Within MACE-MPA-0 (machine-learned potential), a neutral Sr_{Zn} center in SrIrZnO₅ in #15 (supercell size: 32 atoms, reference: pure elements) is found to have a formation enthalpy of -1.33 eV.
Be substituting for Pt in Pt3In2 in P63/mmc (1 in 24) was studied in PET-MAD-S 1.6 (machine-learned potential), where its energy of substitution equals 0.31 eV.
Within GGA-PBEsol, the (100) surface of Hf4Ru3Ir in I4/mmm (11.4 Å film) is found to have a specific surface energy of 2.21 J/m².
Within BEEF-vdW, a neutral Rh_{Zn} center in Rh₄CuZnGa₂ in #123 (supercell size: 32 atoms, reference: pure elements) (remark: doubtful: it includes the strain energy of another functional's geometry) is found to have a formation enthalpy of 1.76 eV.
Within PET-OMAD-S (machine-learned potential), Y₃Sc₃RhPbSi in #174 is found to have an atomic volume of 23.1 Å³/atom.
Within DFT-LDA, a 2D sheet of Mo₃S₃SeTe₂ in #8 (2 monolayers) is found to have a theoretical band gap Eg of 0.61 eV.
A film, in (100) orientation, of Ca₂Pd₂Cu (approximately 7 Å thick, indexed in the ordered unit cell, with Sr on the outermost Ca sites) was studied in GGA-PBEsol, where its mean nearest-neighbour (NN) spacing equals 2.650 Å, its out-of-plane distance between the outermost atoms equals 6.814 Å and its nearest-neighbor distance between a substituted site and the rest of the film equals 2.960 Å.
Within MACE-MPA-0 (machine-learned potential), Sr₅CaO₆ in #12 is found to have a bulk modulus B of 88 GPa.
Within MACE-MPA-0 (machine-learned potential), CaTaNb₂O₈ in #8 is found to have a Voigt–Reuss–Hill shear modulus of 31.98 GPa, a Hill-averaged Young's modulus of 88.53 GPa, a highest phonon frequency at q = 0 for the cell used in the calculation of 844.9 1/cm, an E_mix (ref. CaNb₃O₈ and CaTa₃O₈, both Cm) of -1.548 meV per atom, a ν_VRH of 0.384 and a longitudinal wave velocity of the polycrystalline aggregate of 5.853 km s⁻¹.
Within GGA-PBEsol, a film, in (101) orientation, of Sr₂BiF₂ (approximately 8 Å thick, indexed in the ordered unit cell, with N on the outermost F sites) is found to have a workfunction of 3.72 eV.
Within GGA-PBEsol, a Cu_{Zn} center in PbSn₂ZnS₄ in #1 (1-in-4 replacement) is found to have an energy of substitution of 1.34 eV.
A neutral V_{O} center (site 1 of 2) in LiFeTi₂O₆ in #146 (supercell size: 40 atoms, reference: pure elements) was studied in r²SCAN (remark: not the ground state), where its formation enthalpy equals 4.53 eV.
Within PBEsol+D3(BJ), the (110) surface plane of GaAl₂As₃ in #36 (12.0 Å thick film) is found to have an electron affinity (EA) of 3.75 eV.
Within r²SCAN+D3(BJ)+SOC, the (101) surface of ScPt5Zn4 in P4/mmm (11.4 Å film) (remark: doubtful: it includes the strain energy of another functional's geometry) is found to have a specific surface energy of 2.24 J/m².
Hf₅Co₄Pd in #123 was studied in PBEsol+SOC, where its net magnetic moment μ equals 0.24 μB per atom.
A 2D sheet of ZrGeSeTe₃ in #36 (2 monolayers) was studied in rVV10, where its hole effective mass (harmonic mean over directions) equals 0.998 m0.
The (110) surface plane of Mg₂ScPd in #216 (4.7 Å thick film) was studied in r²SCAN+rVV10, where its theoretical band gap Eg equals 0.00 eV.
Within SCAN, Ba3Zr2PbO9 in P-3m1 is found to have a formation energy from the elements of -3.12 eV/atom.
Within r²SCAN-L, a neutral V_{Mo} center (site 2 of 3) in Ta₂Mo₃CrC₆ in #156 (supercell size: 48 atoms, reference: pure elements) (remark: doubtful: it includes the strain energy of another functional's geometry) is found to have a formation enthalpy of 5.44 eV.
Within DFT-LDA, a neutral V_{Br} center in Cu₂TeBr₆ in #148 (supercell size: 36 atoms, reference: pure elements) (remark: doubtful: it includes the strain energy of another functional's geometry) is found to have a formation enthalpy of 1.80 eV.
La₃Te₄ in #220 was studied in HSE, where its DOS within ~0.4 eV of EF equals 0.638 states/eV per atom.
Within PET-OMAD-S (machine-learned potential), the (100) surface plane of TaP in #109 (6.6 Å thick film) is found to have a specific surface energy of 2.91 J/m².
A Pt_{Co} center (site 2 of 2) in Co₂NiCuAl₄ in #25 (1-in-8 replacement) was studied in N12, where its DOS within ~0.4 eV of EF equals 0.409 states/eV per atom.
A 2D sheet of HfSSe in #8 (2 monolayers) was studied in HSE06+D3 (remark: doubtful), where its ionization potential equals 6.39 eV.